crystal  space group  case  theory  ionization potential [eV]
orthorhombic GaAl₂As₃  #44  (100) surface, 4.0-Å-thick slab  DFT (PBE)  5.47